First-principles data

Q: What does DFT-HSE06 give for F incorporated on the C sublattice complexed with Al incorporated on the Si sublattice in 4H-carborundum (4H polytype, charge +1, spin 1/2, on the hexagonal site of Si and the quasi-cubic site of C, about Cs symmetry, nucleus: C with 4 Si at 1.83 to 1.90 Å, 1.83 Å from the atom with the most spin, mean of 2 alike) (remark: this charge is never the stable one)?
A: The smallest-magnitude principal component of the carbon-13 HFC tensor is 4.07 MHz, the ¹³C hyperfine tensor eigenvalue with the second-largest absolute value is 4.41 MHz, the largest-magnitude principal value of the ¹³C hyperfine tensor is 11.9 MHz and the core-polarization contribution to the ¹³C isotropic hyperfine coupling constant is -1.68 MHz.